Computed values

Compound, Case, Theory, Remark, log10 of the rate constant from the adsorbed state in s⁻¹ at 250 °C
amorphous SiO2 with 4.1 OH/nm², "reaction Ru(tmm)(CO)3 → Ru(tmm)(CO)2* + CO (Ru(tmm)(CO)3 = tricarbonyl(trimethylenemethane)ruthenium) at a full inhibitor layer of (3-aminopropyl)triethoxysilane (bound by APTES + H* → SiC7H18NO2* + C2H6O; 1.4 per nm²), less one molecule per cell,, 10 Pa gas pressure, 1.45 nm² cell", transition-state theory on rev-vdW-DF2//r²SCAN+rVV10, not checked against measurements; one patch of a glass that a learned potential made; the slab has a lower form; with estimated vibrations, -4.6
a-Si3N4 with 4.3 NH2/nm² and 4.3 NH/nm², "reaction [CHO2]* + Ru(EtCp)2 → EtCp* + [CHO2]Ru(EtCp) (Ru(EtCp)2 = bis(ethylcyclopentadienyl)ruthenium) at a full inhibitor layer of HCOOH (bound by HCOOH + NH2* → CHO2* + NH3; 4.3 per nm²), less one molecule per cell,, 10 Pa gas pressure, 1.16 nm² cell", transition-state theory on HSE06-D3(BJ)//r²SCAN+rVV10, "not checked against measurements; a higher saddle may lie on the way; crowded by its periodic images; from a constrained structure, not a true saddle; its edge-sharing tetrahedra may be unusually reactive; one patch of a glass that a learned potential made; the slab has a lower form; with estimated vibrations", -29.1